{"formula": "Li3OCl", "sg": "No. 221", "case": "+2.25% (111) biaxial strain", "xc": "GGA-PBE", "strain energy Es [meV per atom]": 4.684, "half-trace of the in-plane stress tensor (compression negative) [GPa]": 2.665}
{"formula": "FeTe", "sg": "Fm-3m", "xc": "WC", "remark": "not the ground state; doubtful: it includes the strain energy of another functional's geometry", "energy relative to the P63/mmc phase [meV per atom]": 347.7}
{"formula": "rutile WO2", "sg": "P42/mnm", "xc": "GGA-PBEsol", "theoretical density [g/cm3]": 10.93, "avg. NN distance rNN [Å]": 1.963, "lattice parameter along the a axis [Å]": 4.955, "lattice constant c [Å]": 2.671, "mean W-site bond distance (CN = 6) [Å]": 2.014, "measured": "WO2 (P21/c): density = 10.8 g/cm³"}
{"formula": "TiTaNb4N6", "sg": "P3m1", "case": "+6.75% shear strain between [0001] and [1-100]", "xc": "r²SCAN", "average DOS within approximately ±0.4 eV of the Fermi level [states/eV per atom]": 0.258, "strain energy Es [meV per atom]": 28.11, "shear component of the stress tensor [GPa]": 11.24}
{"formula": "In4Se3S", "sg": "P3m1", "xc": "GW (G₀W₀@PBE)", "calculated Eg [eV]": 1.1}
{"formula": "TiMoAl6", "sg": "No. 123", "case": "under uniaxial strain of +2% in the [001] direction, other dimensions fixed", "xc": "LDA", "Fermi-level density of states [states/eV per atom]": 0.393, "uniaxial normal stress (compression negative) [GPa]": 5.230}
{"formula": "MnFe4Pt2Co3", "sg": "No. 6", "xc": "PET-OMat-S (machine-learned potential)", "remark": "without LO-TO splitting", "highest phonon wavenumber at q = 0 (without LO–TO splitting) [1/cm]": 281}
{"formula": "TiWRuCu", "sg": "No. 99", "xc": "LAK", "average DOS within approximately ±0.2 eV of the Fermi level [states/eV per atom]": 0.558, "mean carrier speed at the Fermi energy [10⁵ m/s]": 3.679}
{"formula": "SrGa2", "sg": "No. 191", "case": "+1.6% uniaxial deformation along [1-100]", "xc": "LDA", "lowest ω_opt(Γ) (< 0 if imaginary) [1/cm]": 74.83}
{"formula": "In2AlAs2Sb", "sg": "No. 156", "xc": "PBE+D3(BJ)", "mean atomic volume [Å^3/atom]": 29}
{"formula": "SiGe5N8", "sg": "I-4", "xc": "TASK", "CBM effective mass [m_e]": 0.28}
{"formula": "MgMn", "sg": "No. 221", "xc": "GGA-PBEsol", "average DOS within approximately ±0.4 eV of the Fermi level [states/eV per atom]": 0.944, "maximum local spin moment [μB]": 3.408}